DFT-PBE run on tetragonal IrO2 in #136, (100) facet, 11.2 Å thick finished: N(E) within ~0.2 eV of E_F = 0.795 states/eV per atom
DFT-PBE run on fluorite-type AuIn2, (110) facet, 9.5 Å thick finished: N(E) within ~0.2 eV of E_F = 0.397 states/eV per atom
DFT (LDA) run on orthorhombic Pt2InAs in #31, (100) facet, 5.5 Å thick finished: N(E) within ~0.2 eV of E_F = 0.501 states/eV per atom
optB88-vdW run on tetragonal Ga2Ta3 in #127, (100) facet, 10.2 Å thick finished: N(E) within ~0.2 eV of E_F = 0.672 states/eV per atom
DFT-PBE run on hexagonal SrAlGe in #187 finished: N(E) within ~0.2 eV of E_F = 0.421 states/eV per atom, Fermi velocity averaged over the Fermi surface = 5.960 10⁵ m/s
DFT-PBEsol run on orthorhombic ZrTi2N3 in #71, (010) facet, 6.5 Å thick finished: N(E) within ~0.2 eV of E_F = 0.373 states/eV per atom
DFT (LDA) run on trigonal NbWC in #156, (11-20) facet, 4.6 Å thick finished: N(E) within ~0.2 eV of E_F = 0.909 states/eV per atom
AM05 run on tetragonal ScVMnCo in #99 (remark: doubtful) finished: N(E) within ~0.2 eV of E_F = 0.441 states/eV per atom, Fermi velocity averaged over the Fermi surface = 2.334 10⁵ m/s
DFT-PBE run on tetragonal CuO in #131, (101) facet, 5.1 Å thick finished: N(E) within ~0.2 eV of E_F = 0.718 states/eV per atom
DFT-PBE run on η-TiNi3, (0001) facet, 6.2 Å thick (remark: doubtful) finished: N(E) within ~0.2 eV of E_F = 0.829 states/eV per atom
AM05 run on D019 WCo3 in P63/mmc finished: N(E) within ~0.2 eV of E_F = 1.012 states/eV per atom, DOS spin polarization near E_F = -0.43 %, maximum site-projected spin moment = 0.097 μB
revPBE run on GaCo, (110) film, about 12 Å thick finished: N(E) within ~0.2 eV of E_F = 0.606 states/eV per atom
PBE+D3(BJ) run on monoclinic GeSSe in #10 (remark: doubtful) finished: N(E) within ~0.2 eV of E_F = 0.122 states/eV per atom
vdW-DF-cx run on CsCl-type HfRu, (110) facet, 11.3 Å thick finished: N(E) within ~0.2 eV of E_F = 0.597 states/eV per atom
rev-vdW-DF2 run on monoclinic Hf2ZrTaSe8 in #12, 2D sheet, 2 ML finished: N(E) within ~0.2 eV of E_F = 0.295 states/eV per atom
DFT-PBE run on VSnS3Se in P21/m, sheet, 1 layer finished: N(E) within ~0.2 eV of E_F = 0.470 states/eV per atom, DOS spin polarization near E_F = 57.64 %, maximum site-projected spin moment = 1.034 μB
DFT-r2SCAN run on monoclinic Ta5NbC6 in #12, (100) facet, 14.2 Å thick finished: N(E) within ~0.2 eV of E_F = 0.355 states/eV per atom
optB86b-vdW run on orthorhombic NiPdGe2 in #31, (100) facet, 5.3 Å thick finished: N(E) within ~0.2 eV of E_F = 0.416 states/eV per atom
vdW-DF-cx run on rhombohedral CoAl in #166 finished: N(E) within ~0.2 eV of E_F = 0.913 states/eV per atom, Fermi velocity averaged over the Fermi surface = 3.453 10⁵ m/s, DOS spin polarization near E_F = -23.22 %, maximum site-projected spin moment = 0.617 μB
WC run on orthorhombic PtAuSn8 in #21, (100) facet, 12.9 Å thick (remark: doubtful: the cells may differ in a second way, such as a distortion that only some of them made, so their differences needn't come from the stated change) finished: N(E) within ~0.2 eV of E_F = 0.452 states/eV per atom
DFT-PBE run on InSb, (110) film, about 12 Å thick, with N for the outermost Sb (remark: doubtful) finished: N(E) within ~0.2 eV of E_F = 0.417 states/eV per atom
r2SCAN+rVV10 run on B2 MgSc in #221, (110) facet, 15.1 Å thick finished: N(E) within ~0.2 eV of E_F = 1.290 states/eV per atom
PW91 run on orthorhombic Sc3CoC4 in #71, (100) facet, 3.4 Å thick finished: N(E) within ~0.2 eV of E_F = 0.842 states/eV per atom
optB86b-vdW run on tetragonal TiAg in #129, (100) facet, 8.5 Å thick finished: N(E) within ~0.2 eV of E_F = 0.835 states/eV per atom
DFT-PBE run on monoclinic TiPdSi2 in #11, (010) facet, 7.0 Å thick finished: N(E) within ~0.2 eV of E_F = 0.601 states/eV per atom
DFT-PBEsol run on theta-TaN, (11-20) facet, 10.2 Å thick finished: N(E) within ~0.2 eV of E_F = 0.425 states/eV per atom
DFT-PBEsol run on rhombohedral AgCuAl2 in #160, (11-20) facet, 8.6 Å thick finished: N(E) within ~0.2 eV of E_F = 0.376 states/eV per atom
DFT-PBE run on hexagonal BaSi2 in #191, (11-20) facet, 8.2 Å thick finished: N(E) within ~0.2 eV of E_F = 0.295 states/eV per atom
PBE+D3(BJ) run on hcp Cu in P63/mmc, (0001) surface, 19.1 Å film finished: N(E) within ~0.2 eV of E_F = 0.335 states/eV per atom
DFT-PBEsol run on TaWN2 in P3m1, (11-20) surface, 7.6 Å film finished: N(E) within ~0.2 eV of E_F = 0.465 states/eV per atom
DFT-PBE run on Co2Si in Pnma, (010) surface, 5.6 Å film finished: N(E) within ~0.2 eV of E_F = 1.020 states/eV per atom, DOS spin polarization near E_F = -45.90 %, maximum site-projected spin moment = 1.193 μB
WC run on hexagonal TaAl in #187 finished: N(E) within ~0.2 eV of E_F = 0.501 states/eV per atom, Fermi velocity averaged over the Fermi surface = 5.781 10⁵ m/s